Calculated properties

wz-AlN (thickness t = 10 µm, doping N = 6 × 10¹⁶ cm⁻³) by PBE bands corrected to HSE06 with PBE electron-phonon scattering, in energy-diffusion and device equations -> breakdown voltage 2310 V, maximum electric field at breakdown 7.78 MV/cm
cubic Ru2MgSb (Fm-3m) by r²SCAN -> calculated band-gap energy 0.00 eV